Task: estimate the PBEsol on HSE06 geometries result for N on Si's site next to interstitial O in diamond cubic Si [Fd-3m] (charge 0, spin 1/2, about C1 symmetry, nucleus: Si with 4 Si at 2.35 to 2.36 Å, 3.73 Å from the atom with the most spin).
Answer: net spin on the atom (in its Voronoi cell) 0.034 electrons